Computed values

When the Cd_Ga–Sc_Ga pair in wurtzite gallium mononitride (space group P6_3mc) (charge 0, spin 1/2, about Cs symmetry, nucleus: N with 3 Ga at 1.95 Å and 1 Cd at 2.28 Å, with the most spin) is calculated with r2SCAN on HSE06 geometries (remark: in a test radical the isotropic part was over 25% off the all-electron value), the ¹⁴N isotropic hyperfine coupling constant is 28.2 MHz and the ¹⁴N dipolar HFCC A_dip (A∥ = A_iso + 2A_dip) is 20.4 MHz. When C on N's site next to Li on Al's site in wurtzite AlN (space group P63mc) (charge 0, spin 1/2, about Cs symmetry, nucleus: N with 4 Al at 1.88 to 1.92 Å, 3.3 Å from the atom with the most spin, mean of 2 alike) is calculated with r2SCAN on HSE06 geometries (remark: this charge is never the stable one; in a test radical the isotropic part was over 25% off the all-electron value), the ¹⁴N isotropic hyperfine coupling constant is 5.10 MHz and the ¹⁴N dipolar HFCC A_dip (A∥ = A_iso + 2A_dip) is 1.94 MHz. When the Al_B–O_N pair in h-boron nitride (at the measured lattice, charge 0, spin 1/2, about Cs symmetry, nucleus: N with 3 B at 1.44 to 1.47 Å, 1.47 Å from the atom with the most spin, mean of 2 alike) is calculated with r2SCAN on HSE06 geometries (remark: in a test radical the isotropic part was over 25% off the all-electron value), the ¹⁴N isotropic hyperfine coupling constant is 13.2 MHz and the ¹⁴N dipolar HFCC A_dip (A∥ = A_iso + 2A_dip) is 2.79 MHz. When Hg_Si in β-trisilicon tetranitride (space group P6_3/m) (charge 0, spin 1, about Cs symmetry, nucleus: N with 2 Si at 1.73 Å and 1 Hg at 2.16 Å, with the most spin) is calculated with DD-PBE0 on HSE06 geometries, the ¹⁴N isotropic hyperfine coupling constant is 13.3 MHz, the ¹⁴N dipolar HFCC A_dip (A∥ = A_iso + 2A_dip) is 18.0 MHz, the ¹⁴N nuclear quadrupole coupling constant is 4.42 MHz and the local spin population from Voronoi analysis is 0.740 electrons.